Calculations on Ti diffusion via vacancies in aluminum (space group Fm3̄m, cubic) (occupying the Al lattice site, associated with a missing Al atom) with DFT (r2SCAN) yield a m_Ti, lowest-energy state of 0 μ_B, a ΔV_rel (ground state) of -3.6 Å³ and a shortest Ti-Al distance in the lowest-energy state of 2.80 Å.